BaAg$_{2}$Tl (C2/m, #12); PBEsol; formation energy per atom -0.21 eV/atom
SrAl$_{2}$H$_{2}$ (P-3m1, #164); r²SCAN; formation energy per atom -0.38 eV/atom
P2-NaCoO$_{2}$; r2SCAN+U; formation energy per atom -1.52 eV/atom
Mg$_{2}$Cd (I4/mmm, #139); PBEsol; formation energy per atom -0.07 eV/atom
Co$_{4}$AlB$_{4}$ (Immm, #71); r²SCAN; formation energy per atom -0.25 eV/atom
SrCu (P6$_{3}$/mmc, #194); vdW-DF-cx; formation energy per atom -0.09 eV/atom
Ba$_{3}$LaCu$_{8}$P$_{15}$ (C2/c, #15); r²SCAN; formation energy per atom -0.62 eV/atom
ordered GeI$_{0.5}$Cl$_{3.5}$ (R3m, #160); rev-vdW-DF2; formation energy per atom -0.91 eV/atom
BiNbO$_{4}$ (I4$_{1}$/a, #88); r²SCAN; formation energy per atom -2.28 eV/atom
MgGa$_{2}$Ge$_{2}$O$_{8}$ (P-1, #2); r²SCAN; formation energy per atom -2.06 eV/atom
BaNi$_{2}$Sb$_{2}$ (I4/mmm, #139); r²SCAN; formation energy per atom -0.58 eV/atom
Rb$_{4}$UO$_{5}$ (I4/m, #87); r²SCAN; formation energy per atom -2.40 eV/atom
Ba$_{3}$CTe (P4/mbm, #127); r2SCAN+rVV10; formation energy per atom -0.50 eV/atom
NaZr$_{3}$AsS$_{4}$ (P3m1, #156); r2SCAN+rVV10; formation energy per atom -1.66 eV/atom
sulvanite-type Cu$_{3}$NbS$_{4}$; r2SCAN+rVV10; formation energy per atom -0.69 eV/atom
PdNb2Te6 (C2/m); r2SCAN+rVV10; formation energy per atom -0.47 eV/atom
Li$_{2}$TiNiAl$_{4}$ (P4/mmm, #123); PBE; formation energy per atom -0.33 eV/atom
NbSe$_{2}$ (P6$_{3}$/mmc, #194); r²SCAN; formation energy per atom -0.98 eV/atom
cubic vacancy-ordered double perovskite Rb$_{2}$TeI$_{6}$; r2SCAN+rVV10; formation energy per atom -0.88 eV/atom
trigonal K$_{2}$GeF$_{6}$; r2SCAN+rVV10; formation energy per atom -3.05 eV/atom; vs observed: formation enthalpy = -2603 kJ/mol (298 K)
ordered CaSe$_{0.5}$S$_{0.5}$ (R-3m, #166); HSE06; formation energy per atom -2.26 eV/atom
Cs$_{4}$CaF$_{6}$ (R-3m, #166); r²SCAN; formation energy per atom -3.22 eV/atom
InGeBr$_{3}$ (R-3, #148); optB86b-vdW; formation energy per atom -0.59 eV/atom
CsCl-type LuZn; r²SCAN; formation energy per atom -0.38 eV/atom